{"compound": "KCu2(SO4)2(OH)2", "space_group": "C2/m", "method": "r2SCAN and HSE06", "frequency of the strongest IR mode [1/cm]": 963, "integrated molar absorption coefficient of the strongest IR band [km/mol]": 2287, "total infrared intensity [km/mol]": 10119, "highest polar LO phonon frequency [1/cm]": 3631}